Crystal  Symmetry  Case  Method  Result
Co3Ni  P63/mmc  -  DFT (r2SCAN)  calculated band gap 0.0 eV
DyICl2  Cmcm  -  optB88-vdW  energy of formation -2.2 eV/atom
Cs2TiO3 (cesium metatitanate)  Cmcm  -  hybrid DFT (HSE06)  static permittivity 13
Na2Mg2O3  P21/c  (20-3) surface  DFT (r2SCAN)  surface energy 1.0 J/m2